DFT results

Na₂Pb₂(CO₃)₃ (space group Amm2) / r2SCAN shifted to the HSE06 gap / direct absorption onset at α = 1 μm⁻¹ 5.39 eV / computed optical absorption onset relative to Eg 0.53 eV / direct absorption onset at α = 10 μm⁻¹ 5.62 eV / direct-transition absorption coefficient α(589 nm) 0.00 per μm / maximum theoretical PV efficiency for a 0.5-micrometer-thick absorber (direct absorption only) 0.0 %
LaAcTh2As4 (space group P2/m) / r2SCAN+rVV10 / lightness (L*) 62 / CIELAB a* -3 / CIE b* -3 / chroma C* 4
La₂MgSb₂ (space group P4/mbm), antimony-121 Mössbauer spectra / r2SCAN+rVV10 / isomeric shift of Sb referred to InSb 1.14 mm/s / Sb quadrupole coupling constant -5.87 mm/s / zz component of the Sb electric-field-gradient tensor in its principal axis system 13.4 ×10²¹ V/m² / Sb quadrupolar asymmetry parameter ηQ 0.03
Nb₁₄VGa (space group P4/mmm) / r²SCAN / N(EF) 1.26 per eV per atom